DFT results

crystal	space group	case	method	remark	result
sinoite (Si2N2O)	-	nitrogen–silicon divacancy, charge +1, spin 1, about C1 symmetry, nucleus: N with 2 Si at 1.72 Å, with the most spin	DD-PBE0 on HSE06 geometries	-	isotropic ¹⁴N hfcc 13.0 MHz; nitrogen-14 anisotropic hyperfine parameter (A∥ − a)/2 19.9 MHz; ¹⁴N NQCC 5.47 MHz; spin density integrated over the atom's Voronoi cell 0.872 electrons
beta-Si3N4	-	Cr substitutional on Si, charge -1, spin 3/2, about Cs symmetry, nucleus: N with 2 Si at 1.70 Å and 1 Cr at 1.89 Å, 1.89 Å from the atom with the most spin	PBEsol on HSE06 geometries	-	isotropic ¹⁴N hfcc -4.67 MHz; nitrogen-14 anisotropic hyperfine parameter (A∥ − a)/2 -0.29 MHz; ¹⁴N NQCC -1.34 MHz; spin density integrated over the atom's Voronoi cell 0.034 electrons
wurtzite GaN	-	N self-interstitial, charge +1, spin 1, about Cs symmetry, nucleus: N with 4 Ga at 1.91 to 1.96 Å, 2.87 Å from the atom with the most spin, mean of 4 alike	r²SCAN on HSE06 geometries	in a test radical the isotropic part was over 25% off the all-electron value	isotropic ¹⁴N hfcc 4.03 MHz; nitrogen-14 anisotropic hyperfine parameter (A∥ − a)/2 0.98 MHz
wurtzite AlN	P6_3mc, hexagonal	C substitutional on N paired with a N vacancy defect, charge -1, spin 1/2, about Cs symmetry, nucleus: N with 4 Al at 1.87 to 1.89 Å, 4.49 Å from the atom with the most spin	PBEsol on HSE06 geometries	-	isotropic ¹⁴N hfcc 24.1 MHz; nitrogen-14 anisotropic hyperfine parameter (A∥ − a)/2 2.32 MHz; ¹⁴N NQCC -0.07 MHz; spin density integrated over the atom's Voronoi cell 0.055 electrons
monoclinic ZrO2	P21/c	interstitial N, charge 0, spin 1/2, about C1 symmetry, nucleus: N with 1 O at 1.38 Å and 3 Zr at 2.20 to 2.74 Å, part of the defect and with the most spin	HSE06 hybrid DFT	this charge is never the stable one	isotropic ¹⁴N hfcc 24.0 MHz; nitrogen-14 anisotropic hyperfine parameter (A∥ − a)/2 37.1 MHz; ¹⁴N NQCC -5.94 MHz; η_EFG 0.65; spin density integrated over the atom's Voronoi cell 0.697 electrons; Ns↑ − Ns↓ in the atom's PAW sphere 0.017 electrons